Compound	System	Functional	Remark	Result
defect complex of an oxygen vacancy and an added nitrogen atom near the a-Al₂O₃/a-InGa₃Zn₂O₈ heterointerface	0.3 Å into the a-InGa₃Zn₂O₈ from interface 1	HISS	one site in one model; the glass itself may hold the carrier; the same calculation in HSE06 missed its lab check	thermodynamic transition level ε(0/-1) relative to the valence band maximum of amorphous InGa₃Zn₂O₈ 3.19 eV
interstitial H near the interface of amorphous HfO2 on amorphous InGa3Zn2O8	3.8 Å into the amorphous HfO2 from interface 2, bonded to 1 O at charge +1, bonded to 3 Hf at charge -1	TASK	one site in one model; one charge is only metastable; the same calculation in HSE06 missed its lab check	thermodynamic transition level ε(+1/0) relative to the valence band maximum of amorphous InGa₃Zn₂O₈ 4.80 eV